{"compound": "N dangling bond (backed by two Si) near the interface of Si3N4 on the polar faces of Al0.25Ga0.75N", "system": "4.8 Å into the amorphous Si3N4 from interface 2, the N face, (000-1), of Al0.25Ga0.75N against Si3N4, total charge 0, reaction: N-H + H′2 → N-H′ + HH′", "method": "r²SCAN", "remark": "one path at one site in one model; not checked against measurements", "IS energy vs. isolated neutral passivated site + H2(g) [eV]": 0.60, "energy of the final state with respect to the neutral passivated site alone and a free H2 molecule [eV]": 0.60}
{"compound": "Ge3≡Ge• dangling bond near the HfO2/Ge(001) interface", "system": "0.7 Å into the Ge from interface 2, the lower (001) face of Ge against HfO2, total charge 0, reaction: Ge-H + H′2 → Ge-H′ + HH′", "method": "HISS", "remark": "one path at one site in one model; an end point may not be fully relaxed; the path dips below its start; not checked against measurements", "IS energy vs. isolated neutral passivated site + H2(g) [eV]": 0.07}